Computed values

| crystal | space group | case | method | remark | result |
|---|---|---|---|---|---|
| Ti2SiGe | Pmn21, No. 31 | (100) face, film thickness 7.3 Å | rSCAN | - | mean density of states in a window of roughly ±0.2 eV centred on EF 0.611 states/eV per atom |
| TiS2 (titanium disulphide) | P-3m1, No. 164 | sheet, 2L | PBE+D3(BJ) | doubtful | mean density of states in a window of roughly ±0.2 eV centred on EF 0.135 states/eV per atom |
| PtAg3 | Pm-3m, No. 221 | - | PBE | - | mean density of states in a window of roughly ±0.2 eV centred on EF 0.289 states/eV per atom; avg. Fermi velocity vF 8.425 10⁵ m/s |
| Ti2GeSi3 | C2, No. 5 | (100) face, film thickness 8.4 Å | PBE | - | mean density of states in a window of roughly ±0.2 eV centred on EF 0.474 states/eV per atom |
| orthorhombic platinum monosilicide | - | - | LDA | - | mean density of states in a window of roughly ±0.2 eV centred on EF 0.231 states/eV per atom |
| BaPtSi3 | I4mm, No. 107 | (100) face, film thickness 4.4 Å | AM05 | - | mean density of states in a window of roughly ±0.2 eV centred on EF 0.520 states/eV per atom |
| TiAl2 | Cmmm | (010) surface, 12.1 Å film | PBEsol | - | mean density of states in a window of roughly ±0.2 eV centred on EF 0.465 states/eV per atom |
| 1T-palladium ditelluride | - | (10-10) face, film thickness 14.0 Å | PBE | - | mean density of states in a window of roughly ±0.2 eV centred on EF 0.382 states/eV per atom |
| ZrNi4As2 | P42/mnm, No. 136 | (001) face, film thickness 5.6 Å | PBEsol | - | mean density of states in a window of roughly ±0.2 eV centred on EF 0.876 states/eV per atom |
| TiGeSi | Fdd2, No. 43 | (010) face, film thickness 10.8 Å | LDA | - | mean density of states in a window of roughly ±0.2 eV centred on EF 0.664 states/eV per atom |
| hcp metallic silver | P63/mmc, No. 194 | (0001) face, film thickness 11.8 Å | vdW-DF-C09 | - | mean density of states in a window of roughly ±0.2 eV centred on EF 0.280 states/eV per atom |
| YGe3 | Cmcm, No. 63 | (001) face, film thickness 3.9 Å | PBEsol | - | mean density of states in a window of roughly ±0.2 eV centred on EF 0.383 states/eV per atom |
| PdNi | - | (110) film, t_film ≈ 9 Å, surface ∥ parent {100}_cubic, outermost Pd → Pt | r²SCAN | - | mean density of states in a window of roughly ±0.2 eV centred on EF 1.135 states/eV per atom; spin polarization near the Fermi level -75.52 %; largest single-site spin moment (m_max) 1.056 μB |
| MnAlGe (manganese aluminum germanide) | - | (001) film, t ≈ 12 Å, outermost Al atoms replaced with Mg | PBE | - | mean density of states in a window of roughly ±0.2 eV centred on EF 0.403 states/eV per atom; spin polarization near the Fermi level 5.11 %; largest single-site spin moment (m_max) 2.176 μB |
| W2C | Pbcn | (001) surface, 5.2 Å film | r²SCAN+SOC | doubtful | mean density of states in a window of roughly ±0.2 eV centred on EF 0.345 states/eV per atom |
| AuCuSn2 | Pnnm, No. 58 | (010) face, film thickness 10.9 Å | PBEsol | - | mean density of states in a window of roughly ±0.2 eV centred on EF 0.427 states/eV per atom |